Computed values

[ωB97M-V/SMD//B3LYP-D4] Si-N cleavage reaction in silicon nitride wet etching by aqueous HF2⁻ (model cluster Si(OH)3-NHSiH3), 4 further explicit waters, etchant at 1 mol/L, associative path (remark: this method missed its lab check; ωB97M-V's Si-N barriers are far below those from measured etch rates): ΔG‡ component at 25 °C from the electronic energy in vacuum = -70.1 kJ mol⁻¹, continuum solvation contribution to the Gibbs energy of activation at 25 °C = 47.3 kJ mol⁻¹, ZPE part of the Gibbs barrier (25 °C) = 13.6 kJ mol⁻¹, thermal enthalpy component of the free energy barrier at 25 °C = -5.9 kJ mol⁻¹, entropic component of the activation free energy (−TΔS, 25 °C) = 64.9 kJ mol⁻¹
[ωB97M-V/SMD//B3LYP-D4] aqueous cleavage of the Si-O bond of SiF-O at a corner of the cage Si4O6, whose other corners bear H (a cluster model of SiO2) by F⁻, 3 further explicit waters, etchant at 1 mol/L, associative path (remark: this method missed its lab check): ΔG‡ component at 25 °C from the electronic energy in vacuum = -37.6 kJ mol⁻¹, continuum solvation contribution to the Gibbs energy of activation at 25 °C = 11.3 kJ mol⁻¹, ZPE part of the Gibbs barrier (25 °C) = 6.8 kJ mol⁻¹, thermal enthalpy component of the free energy barrier at 25 °C = 0.2 kJ mol⁻¹
[ωB97M-V/SMD//B3LYP-D4] Ti–O bond cleavage in Ti(OH)3-OTi(OH)3 (a cluster model of TiO2) by HF2⁻ in aqueous solution, 2 further explicit waters, etchant at 1 mol/L, a path on which the metal first binds the new group (remark: this method missed its lab check; the metal has fewer neighbors than in many solids, so may react far more easily than its film; the metal may hold too few waters; ωB97M-V's barriers on metals are below measured ones; forms with a further bridge, which can be much lower, were left out): ΔG‡ component at 25 °C from the electronic energy in vacuum = 27.3 kJ mol⁻¹, continuum solvation contribution to the Gibbs energy of activation at 25 °C = 19.0 kJ mol⁻¹, ZPE part of the Gibbs barrier (25 °C) = -6.5 kJ mol⁻¹, thermal enthalpy component of the free energy barrier at 25 °C = 0.2 kJ mol⁻¹, entropic component of the activation free energy (−TΔS, 25 °C) = -0.3 kJ mol⁻¹
[ωB97M-V/SMD//B3LYP-D4] W-N bond-breaking reaction in wet etching of an oxidized tungsten nitride surface (modeled as the cluster WO2(OH)-NHWO2OH) by aqueous H3PO4, 3 further explicit waters, etchant at 1 mol/L, a path on which the metal first binds the new group (remark: this method missed its lab check; the vibrations don't confirm a saddle; the metal has fewer neighbors than in many solids, so may react far more easily than its film; the metal may hold too few waters; ωB97M-V's barriers on metals are below measured ones; forms with a further bridge, which can be much lower, were left out): ΔG‡ component at 25 °C from the electronic energy in vacuum = 77.0 kJ mol⁻¹, continuum solvation contribution to the Gibbs energy of activation at 25 °C = -30.1 kJ mol⁻¹, ZPE part of the Gibbs barrier (25 °C) = -10.8 kJ mol⁻¹, thermal enthalpy component of the free energy barrier at 25 °C = 2.4 kJ mol⁻¹, entropic component of the activation free energy (−TΔS, 25 °C) = -6.3 kJ mol⁻¹
[ωB97M-V/SMD//B3LYP-D4] reaction in which HO2⁻ in water oxidizes the silicon–silicon bond of the Si model cluster Si(SiH3)(OH)2-SiH3, 4 further explicit waters, etchant at 1 mol/L, multistep oxidation (remark: this method missed its lab check): ΔG‡ component at 25 °C from the electronic energy in vacuum = 13.7 kJ mol⁻¹, continuum solvation contribution to the Gibbs energy of activation at 25 °C = 5.3 kJ mol⁻¹, ZPE part of the Gibbs barrier (25 °C) = 3.4 kJ mol⁻¹, thermal enthalpy component of the free energy barrier at 25 °C = -3.6 kJ mol⁻¹, entropic component of the activation free energy (−TΔS, 25 °C) = 9.5 kJ mol⁻¹
[ωB97M-V/SMD//B3LYP-D4] aqueous-phase oxidation of Ge(SiH3)2(OH)-SiH3 (a model cluster for SiGe) with H2SO5 at the Ge-Si bond, 3 further explicit waters, etchant at 1 mol/L, its parts already together, one-step oxidation (remark: this method missed its lab check; ωB97M-V's barriers for Ge and SiGe are far above those from measured etch rates): ΔG‡ component at 25 °C from the electronic energy in vacuum = 26.7 kJ mol⁻¹, continuum solvation contribution to the Gibbs energy of activation at 25 °C = -6.8 kJ mol⁻¹, ZPE part of the Gibbs barrier (25 °C) = 2.1 kJ mol⁻¹, thermal enthalpy component of the free energy barrier at 25 °C = -0.2 kJ mol⁻¹, entropic component of the activation free energy (−TΔS, 25 °C) = 55.5 kJ mol⁻¹
[ωB97M-V/SMD//B3LYP-D4] aqueous oxidation of the Si-Si bond of Si(AsH2)(SiH3)(OH)-SiH3 (a cluster model of silicon with arsenic) by H2O2, 3 further explicit waters, etchant at 1 mol/L, multistep oxidation (remark: this method missed its lab check): ΔG‡ component at 25 °C from the electronic energy in vacuum = -10.0 kJ mol⁻¹, continuum solvation contribution to the Gibbs energy of activation at 25 °C = 49.4 kJ mol⁻¹, ZPE part of the Gibbs barrier (25 °C) = -0.3 kJ mol⁻¹, thermal enthalpy component of the free energy barrier at 25 °C = 0.4 kJ mol⁻¹
[ωB97M-V/SMD//B3LYP-D4] acid hydrolysis of the Al–N bond in the AlN cluster model AlF2(H2O)-NHAl(OH)2(H2O) by aqueous H3O⁺, 3 further explicit waters, etchant at 1 mol/L, hydrolysis (remark: this method missed its lab check; the metal has fewer neighbors than in many solids, so may react far more easily than its film; the metal may hold too few waters; ωB97M-V's barriers on metals are below measured ones; forms with a further bridge, which can be much lower, were left out): ΔG‡ component at 25 °C from the electronic energy in vacuum = 187.1 kJ mol⁻¹, continuum solvation contribution to the Gibbs energy of activation at 25 °C = -111.6 kJ mol⁻¹, ZPE part of the Gibbs barrier (25 °C) = -10.6 kJ mol⁻¹, thermal enthalpy component of the free energy barrier at 25 °C = 1.5 kJ mol⁻¹, entropic component of the activation free energy (−TΔS, 25 °C) = -3.9 kJ mol⁻¹
[ωB97M-V/SMD//B3LYP-D4] aqueous Si–Si hydrolysis of the silicon model cluster Si(SiH3)(OH)2–SiH3, 1 further explicit water, in pure water, associative path (remark: this method missed its lab check): ΔG‡ component at 25 °C from the electronic energy in vacuum = 58.6 kJ mol⁻¹, continuum solvation contribution to the Gibbs energy of activation at 25 °C = 8.7 kJ mol⁻¹, ZPE part of the Gibbs barrier (25 °C) = 2.0 kJ mol⁻¹, thermal enthalpy component of the free energy barrier at 25 °C = -5.9 kJ mol⁻¹, entropic component of the activation free energy (−TΔS, 25 °C) = 48.2 kJ mol⁻¹
[ωB97M-V/SMD//B3LYP-D4] the aqueous cleavage of the Ta-O bond of TaO(OH)2-OTaO(OH)2 (a cluster model of Ta2O5) by OH⁻, 1 further explicit water, etchant at 1 mol/L, hydrolysis (remark: this method missed its lab check; the metal has fewer neighbors than in many solids, so may react far more easily than its film; the metal may hold too few waters; with so few waters the barrier may be far off; ωB97M-V's barriers on metals are below measured ones; forms with a further bridge, which can be much lower, were left out): ΔG‡ component at 25 °C from the electronic energy in vacuum = 52.0 kJ mol⁻¹, continuum solvation contribution to the Gibbs energy of activation at 25 °C = -5.8 kJ mol⁻¹, ZPE part of the Gibbs barrier (25 °C) = 0.7 kJ mol⁻¹, thermal enthalpy component of the free energy barrier at 25 °C = -2.9 kJ mol⁻¹, entropic component of the activation free energy (−TΔS, 25 °C) = 4.1 kJ mol⁻¹
[ωB97M-V/SMD//B3LYP-D4] aqueous-phase oxidation of Si(GeH3)(OH)2-GeH3 (a model cluster for SiGe) with H2O2 at the Si-Ge bond, 2 further explicit waters, etchant at 1 mol/L, multistep oxidation (remark: this method missed its lab check; a lower path may exist; ωB97M-V's barriers for Ge and SiGe are far above those from measured etch rates): ΔG‡ component at 25 °C from the electronic energy in vacuum = 55.8 kJ mol⁻¹, continuum solvation contribution to the Gibbs energy of activation at 25 °C = -5.9 kJ mol⁻¹, ZPE part of the Gibbs barrier (25 °C) = -1.5 kJ mol⁻¹, thermal enthalpy component of the free energy barrier at 25 °C = -1.2 kJ mol⁻¹, entropic component of the activation free energy (−TΔS, 25 °C) = 53.9 kJ mol⁻¹
[ωB97M-V/SMD//B3LYP-D4] aqueous Si(OSiH3)F2-OSiH3 + H3PO4 reaction (Si–O cleavage, SiO2 cluster model), 6 further explicit waters, etchant at 1 mol/L, associative path (remark: this method missed its lab check): ΔG‡ component at 25 °C from the electronic energy in vacuum = 34.2 kJ mol⁻¹, continuum solvation contribution to the Gibbs energy of activation at 25 °C = -50.4 kJ mol⁻¹, ZPE part of the Gibbs barrier (25 °C) = 15.0 kJ mol⁻¹, thermal enthalpy component of the free energy barrier at 25 °C = -5.5 kJ mol⁻¹, entropic component of the activation free energy (−TΔS, 25 °C) = 73.6 kJ mol⁻¹
[ωB97M-V/SMD//B3LYP-D4] the aqueous cleavage of the Si-Br bond of Si(SiH3)3-Br (a cluster model of silicon after a halogen's etch) by F⁻, 1 further explicit water, etchant at 1 mol/L, associative path (remark: this method missed its lab check; rough, as its top isn't a saddle; with so few waters the barrier may be far off): ΔG‡ component at 25 °C from the electronic energy in vacuum = -132.4 kJ mol⁻¹, continuum solvation contribution to the Gibbs energy of activation at 25 °C = 106.3 kJ mol⁻¹, ZPE part of the Gibbs barrier (25 °C) = 6.8 kJ mol⁻¹, thermal enthalpy component of the free energy barrier at 25 °C = 2.8 kJ mol⁻¹, entropic component of the activation free energy (−TΔS, 25 °C) = 37.6 kJ mol⁻¹
[ωB97M-V/SMD//B3LYP-D4] aqueous cleavage of the Si-H bond of SiH-H on an edge of a ten-atom cage cut from silicon and capped with H, as on a (100) face (a cluster model of silicon) by acid hydrolysis with H3O⁺, 3 further explicit waters, etchant at 1 mol/L, direct path with no adduct (remark: this method missed its lab check; probably too high, as the hydronium must stay beside the bond): ΔG‡ component at 25 °C from the electronic energy in vacuum = 54.6 kJ mol⁻¹, continuum solvation contribution to the Gibbs energy of activation at 25 °C = 24.4 kJ mol⁻¹, ZPE part of the Gibbs barrier (25 °C) = -0.7 kJ mol⁻¹, thermal enthalpy component of the free energy barrier at 25 °C = -1.0 kJ mol⁻¹, entropic component of the activation free energy (−TΔS, 25 °C) = 57.7 kJ mol⁻¹
[ωB97M-V/SMD//B3LYP-D4] wet-etch reaction in which HF in water breaks the Si-Si bond of silicon modeled as a SiH(SiH3)2-SiH3 cluster, 1 further explicit water, etchant at 1 mol/L, associative path (remark: this method missed its lab check): ΔG‡ component at 25 °C from the electronic energy in vacuum = 202.9 kJ mol⁻¹, continuum solvation contribution to the Gibbs energy of activation at 25 °C = -94.0 kJ mol⁻¹, ZPE part of the Gibbs barrier (25 °C) = 6.8 kJ mol⁻¹, thermal enthalpy component of the free energy barrier at 25 °C = 0.0 kJ mol⁻¹, entropic component of the activation free energy (−TΔS, 25 °C) = 43.8 kJ mol⁻¹
[ωB97M-V/SMD//B3LYP-D4] the aqueous cleavage of the Ge-Ge bond of Ge(OH)3-GeH3 (a cluster model of germanium) by OH⁻ with N(CH3)4⁺, 3 further explicit waters, etchant at 1 mol/L, its parts already together, associative path (remark: this method missed its lab check; ωB97M-V's barriers for Ge and SiGe are far above those from measured etch rates): ΔG‡ component at 25 °C from the electronic energy in vacuum = -132.3 kJ mol⁻¹, continuum solvation contribution to the Gibbs energy of activation at 25 °C = 143.2 kJ mol⁻¹, ZPE part of the Gibbs barrier (25 °C) = -0.7 kJ mol⁻¹, thermal enthalpy component of the free energy barrier at 25 °C = -2.5 kJ mol⁻¹, entropic component of the activation free energy (−TΔS, 25 °C) = 61.5 kJ mol⁻¹
[ωB97M-V/SMD//B3LYP-D4] the aqueous oxidation of the Si-H bond of SiH2(SiH3)-H (a cluster model of silicon) by H2O2 with F⁻, 3 further explicit waters, etchant at 1 mol/L, its parts already together, multistep oxidation (remark: this method missed its lab check): ΔG‡ component at 25 °C from the electronic energy in vacuum = 64.9 kJ mol⁻¹, continuum solvation contribution to the Gibbs energy of activation at 25 °C = 26.0 kJ mol⁻¹, ZPE part of the Gibbs barrier (25 °C) = -4.8 kJ mol⁻¹, thermal enthalpy component of the free energy barrier at 25 °C = 3.7 kJ mol⁻¹, entropic component of the activation free energy (−TΔS, 25 °C) = 36.7 kJ mol⁻¹
[ωB97M-V/SMD//B3LYP-D4] aqueous hydrolysis of the germanium model compound Ge(GeH3)(OH)2-GeH3 at the Ge-Ge bond, 1 further explicit water, in pure water, direct path with no adduct (remark: this method missed its lab check; ωB97M-V's barriers for Ge and SiGe are far above those from measured etch rates): ΔG‡ component at 25 °C from the electronic energy in vacuum = 127.4 kJ mol⁻¹, continuum solvation contribution to the Gibbs energy of activation at 25 °C = -13.9 kJ mol⁻¹, ZPE part of the Gibbs barrier (25 °C) = 2.3 kJ mol⁻¹, thermal enthalpy component of the free energy barrier at 25 °C = -1.9 kJ mol⁻¹, entropic component of the activation free energy (−TΔS, 25 °C) = 39.3 kJ mol⁻¹
[ωB97M-V/SMD//B3LYP-D4] Si(SiH3)2(OH)-H + HF + H3O⁺ (aq), Si-H bond cleavage (Si cluster), 3 further explicit waters, etchant at 1 mol/L, its parts already together, associative path (remark: this method missed its lab check): ΔG‡ component at 25 °C from the electronic energy in vacuum = -11.4 kJ mol⁻¹, continuum solvation contribution to the Gibbs energy of activation at 25 °C = 32.7 kJ mol⁻¹, ZPE part of the Gibbs barrier (25 °C) = -2.4 kJ mol⁻¹, thermal enthalpy component of the free energy barrier at 25 °C = 3.3 kJ mol⁻¹, entropic component of the activation free energy (−TΔS, 25 °C) = 45.1 kJ mol⁻¹
[ωB97M-V/SMD//B3LYP-D4] the aqueous cleavage of the Si-O bond of Si(OSiH3)(OH)F-OSiH3 (a cluster model of SiO2) by two HF, 3 further explicit waters, etchant at 1 mol/L, its parts already together, associative path (remark: this method missed its lab check): ΔG‡ component at 25 °C from the electronic energy in vacuum = -12.4 kJ mol⁻¹, continuum solvation contribution to the Gibbs energy of activation at 25 °C = -15.4 kJ mol⁻¹, ZPE part of the Gibbs barrier (25 °C) = 14.0 kJ mol⁻¹, thermal enthalpy component of the free energy barrier at 25 °C = -3.5 kJ mol⁻¹, entropic component of the activation free energy (−TΔS, 25 °C) = 64.9 kJ mol⁻¹
[ωB97M-V/SMD//B3LYP-D4] the aqueous oxidation of the Si-Si bond of SiH(SiH3)(OH)-SiH3 (a cluster model of silicon) by H2O2 with F⁻, 3 further explicit waters, etchant at 1 mol/L, its parts already together, multistep oxidation (remark: this method missed its lab check): ΔG‡ component at 25 °C from the electronic energy in vacuum = -65.2 kJ mol⁻¹, continuum solvation contribution to the Gibbs energy of activation at 25 °C = 86.8 kJ mol⁻¹, ZPE part of the Gibbs barrier (25 °C) = -1.1 kJ mol⁻¹, thermal enthalpy component of the free energy barrier at 25 °C = 1.1 kJ mol⁻¹, entropic component of the activation free energy (−TΔS, 25 °C) = 49.9 kJ mol⁻¹
[ωB97M-V/SMD//B3LYP-D4] H3PO4-mediated hydrolytic Ge–Ge scission of Ge(OH)3-GeH3, a cluster model for germanium, in water, 3 further explicit waters, etchant at 1 mol/L, associative path (remark: this method missed its lab check; ωB97M-V's barriers for Ge and SiGe are far above those from measured etch rates): ΔG‡ component at 25 °C from the electronic energy in vacuum = 57.1 kJ mol⁻¹, continuum solvation contribution to the Gibbs energy of activation at 25 °C = 42.3 kJ mol⁻¹, ZPE part of the Gibbs barrier (25 °C) = 1.1 kJ mol⁻¹, thermal enthalpy component of the free energy barrier at 25 °C = -5.3 kJ mol⁻¹, entropic component of the activation free energy (−TΔS, 25 °C) = 66.9 kJ mol⁻¹
[ωB97M-V/SMD//B3LYP-D4] aqueous-phase oxidation of Si(OH)2F-GeH3 (a cluster representing SiGe) at the Si-Ge bond by the HO2⁻ ion, 3 further explicit waters, etchant at 1 mol/L, multistep oxidation (remark: this method missed its lab check; the vibrations don't confirm a saddle; ωB97M-V's barriers for Ge and SiGe are far above those from measured etch rates): ΔG‡ component at 25 °C from the electronic energy in vacuum = 18.8 kJ mol⁻¹, continuum solvation contribution to the Gibbs energy of activation at 25 °C = 10.9 kJ mol⁻¹, ZPE part of the Gibbs barrier (25 °C) = -2.1 kJ mol⁻¹, thermal enthalpy component of the free energy barrier at 25 °C = -3.3 kJ mol⁻¹, entropic component of the activation free energy (−TΔS, 25 °C) = 8.4 kJ mol⁻¹
[ωB97M-V/SMD//B3LYP-D4] Si–N bond cleavage in the silicon nitride cluster model SiF3-N(SiH3)2 by HF with H3PO4 in aqueous solution, 3 further explicit waters, etchant at 1 mol/L, its parts already together, associative path (remark: this method missed its lab check; another of the molecules may react from a side branch more easily; ωB97M-V's Si-N barriers are far below those from measured etch rates): ΔG‡ component at 25 °C from the electronic energy in vacuum = 16.7 kJ mol⁻¹, continuum solvation contribution to the Gibbs energy of activation at 25 °C = -44.0 kJ mol⁻¹, ZPE part of the Gibbs barrier (25 °C) = 0.6 kJ mol⁻¹, thermal enthalpy component of the free energy barrier at 25 °C = -0.6 kJ mol⁻¹, entropic component of the activation free energy (−TΔS, 25 °C) = 58.8 kJ mol⁻¹
[ωB97M-V/SMD//B3LYP-D4] neutral Si–N bond hydrolysis in Si(CH3)2(NH2)–NHSiH3 (SiCN cluster model) in water, 3 further explicit waters, in pure water, associative path (remark: this method missed its lab check; rough, as its top isn't a saddle; ωB97M-V's Si-N barriers are far below those from measured etch rates): ΔG‡ component at 25 °C from the electronic energy in vacuum = 29.5 kJ mol⁻¹, continuum solvation contribution to the Gibbs energy of activation at 25 °C = -4.5 kJ mol⁻¹, ZPE part of the Gibbs barrier (25 °C) = 10.8 kJ mol⁻¹, thermal enthalpy component of the free energy barrier at 25 °C = -3.0 kJ mol⁻¹, entropic component of the activation free energy (−TΔS, 25 °C) = 50.9 kJ mol⁻¹
[ωB97M-V/SMD//B3LYP-D4] aqueous cleavage of the Si-O bond of Si(OH)3-OB(OH)3⁻ (a cluster model of borosilicate glass) by two HF, 3 further explicit waters, etchant at 1 mol/L, its parts already together, associative path (remark: this method missed its lab check): ΔG‡ component at 25 °C from the electronic energy in vacuum = 76.4 kJ mol⁻¹, continuum solvation contribution to the Gibbs energy of activation at 25 °C = -24.3 kJ mol⁻¹, ZPE part of the Gibbs barrier (25 °C) = 2.9 kJ mol⁻¹, thermal enthalpy component of the free energy barrier at 25 °C = -0.6 kJ mol⁻¹, entropic component of the activation free energy (−TΔS, 25 °C) = 2.1 kJ mol⁻¹
[ωB97M-V/SMD//B3LYP-D4] Si(OH)3–CH3 + HF2⁻(aq) (Si–C cleavage, low-k SiCOH cluster model), 1 further explicit water, etchant at 1 mol/L, associative path (remark: this method missed its lab check; B3LYP-D4 and ωB97M-V disagree, so the saddle may be misplaced; with so few waters the barrier may be far off): ΔG‡ component at 25 °C from the electronic energy in vacuum = 33.9 kJ mol⁻¹, continuum solvation contribution to the Gibbs energy of activation at 25 °C = 59.2 kJ mol⁻¹, ZPE part of the Gibbs barrier (25 °C) = 4.2 kJ mol⁻¹, thermal enthalpy component of the free energy barrier at 25 °C = -0.6 kJ mol⁻¹, entropic component of the activation free energy (−TΔS, 25 °C) = 50.8 kJ mol⁻¹
[ωB97M-V/SMD//B3LYP-D4] the aqueous cleavage of the Si-N bond of Si(CH2SiH3)(OH)2-NHSiH3 (a cluster model of SiCN) by OH⁻ with N(CH3)4⁺, 3 further explicit waters, etchant at 1 mol/L, its parts already together, associative path (remark: this method missed its lab check; ωB97M-V's Si-N barriers are far below those from measured etch rates): ΔG‡ component at 25 °C from the electronic energy in vacuum = 149.6 kJ mol⁻¹, continuum solvation contribution to the Gibbs energy of activation at 25 °C = -89.9 kJ mol⁻¹, ZPE part of the Gibbs barrier (25 °C) = -1.2 kJ mol⁻¹, thermal enthalpy component of the free energy barrier at 25 °C = -7.0 kJ mol⁻¹, entropic component of the activation free energy (−TΔS, 25 °C) = 15.8 kJ mol⁻¹
[ωB97M-V/SMD//B3LYP-D4] aqueous cleavage of the Zn-O bond of Zn(OH)(H2O)2-OIn(OH)2(H2O) (a cluster model of an oxide of In, Ga, Zn or Sn, such as IGZO or ITO) by acid hydrolysis with H3O⁺, 3 further explicit waters, etchant at 1 mol/L, hydrolysis (remark: this method missed its lab check; the metal has fewer neighbors than in many solids, so may react far more easily than its film; the metal may hold too few waters; ωB97M-V's barriers on metals are below measured ones; forms with a further bridge, which can be much lower, were left out): ΔG‡ component at 25 °C from the electronic energy in vacuum = 56.6 kJ mol⁻¹, continuum solvation contribution to the Gibbs energy of activation at 25 °C = -27.7 kJ mol⁻¹, ZPE part of the Gibbs barrier (25 °C) = -3.9 kJ mol⁻¹, thermal enthalpy component of the free energy barrier at 25 °C = -2.6 kJ mol⁻¹, entropic component of the activation free energy (−TΔS, 25 °C) = 5.5 kJ mol⁻¹
[ωB97M-V/SMD//B3LYP-D4] aqueous cleavage of the Si-C bond of Si(OH)-CH2 at a corner of the cage Si4(CH2)6, whose other corners bear H (a cluster model of SiC) by acid hydrolysis with H3O⁺, 3 further explicit waters, etchant at 1 mol/L, dissociative path (remark: this method missed its lab check; probably too high, as the hydronium must stay beside the bond): ΔG‡ component at 25 °C from the electronic energy in vacuum = 27.9 kJ mol⁻¹, continuum solvation contribution to the Gibbs energy of activation at 25 °C = 70.2 kJ mol⁻¹, ZPE part of the Gibbs barrier (25 °C) = 2.8 kJ mol⁻¹, thermal enthalpy component of the free energy barrier at 25 °C = -2.1 kJ mol⁻¹, entropic component of the activation free energy (−TΔS, 25 °C) = 59.0 kJ mol⁻¹
[ωB97M-V/SMD//B3LYP-D4] cleavage of the Si–N bond in the silicon nitride model cluster Si(NHSiH3)(OH)2-NHSiH3 by aqueous OH⁻ in the presence of N(CH3)4⁺, 3 further explicit waters, etchant at 1 mol/L, its parts already together, associative path (remark: this method missed its lab check; ωB97M-V's Si-N barriers are far below those from measured etch rates): ΔG‡ component at 25 °C from the electronic energy in vacuum = 34.2 kJ mol⁻¹, continuum solvation contribution to the Gibbs energy of activation at 25 °C = 15.3 kJ mol⁻¹, ZPE part of the Gibbs barrier (25 °C) = -1.1 kJ mol⁻¹, thermal enthalpy component of the free energy barrier at 25 °C = -7.6 kJ mol⁻¹, entropic component of the activation free energy (−TΔS, 25 °C) = 17.7 kJ mol⁻¹
[ωB97M-V/SMD//B3LYP-D4] Ge–Si bond cleavage in Ge(SiH3)(OH)2-SiH3 (a cluster model of SiGe) by OH⁻ in aqueous solution, no further explicit waters, etchant at 1 mol/L, associative path (remark: this method missed its lab check; with so few waters the barrier may be far off; ωB97M-V's barriers for Ge and SiGe are far above those from measured etch rates): ΔG‡ component at 25 °C from the electronic energy in vacuum = 39.2 kJ mol⁻¹, continuum solvation contribution to the Gibbs energy of activation at 25 °C = 27.1 kJ mol⁻¹, ZPE part of the Gibbs barrier (25 °C) = -16.2 kJ mol⁻¹, thermal enthalpy component of the free energy barrier at 25 °C = -1.6 kJ mol⁻¹, entropic component of the activation free energy (−TΔS, 25 °C) = 3.4 kJ mol⁻¹